Calculated properties

tetragonal Nb2Co (No. 139)
functional: HSE06
volume: 16 Å3/atom

rhombohedral Ag2CdSnBr6 (No. 146)
functional: r2SCAN
volume: 29 Å3/atom

orthorhombic Cd4S3Te (No. 38)
functional: PBEsol
volume: 27 Å3/atom

half-Heusler TiPtGe (No. 216), +2% strain applied along the [001] axis
functional: r2SCAN
volume: 18 Å3/atom